DFT results

* monoclinic LiAg$_{3}$Te$_{2}$ (Pc): r2SCAN density ρ 7.17 g/cc, crystal binding energy relative to isolated atoms 2.78 eV atom⁻¹
* orthorhombic SrLu$_{2}$S$_{4}$ (Pnma): HSE06 calculated E$_{g}$ (direct) 2.71 eV
* tetragonal MgThN$_{2}$ (I4$_{1}$/amd): r2SCAN net spin moment 0.00 μB per atom
* rhombohedral NaLiH$_{2}$ (R$\bar{3}$m): HSE06 calculated E$_{g}$ (direct) 5.22 eV